{"compound": "hexagonal ordered In₀.₅Sc₀.₅N", "space_group": "P6̄m2", "method": "PBEsol", "relative energy vs. the P3̄m1 ordering with 50% heteroatomic pairs [meV/atom]": 33.30}